First-principles data

When SiH3(NMe2) adsorbed on bare Rh(111) (coverage 1.01 per nm², reacted: split into SiC2H6N (on Rh) and 3 × H (on Rh), 3 Si-H bonds opened) is calculated with rev-vdW-DF2, the closest bonding distance of adsorbate Si to surface Rh is 2.28 Å.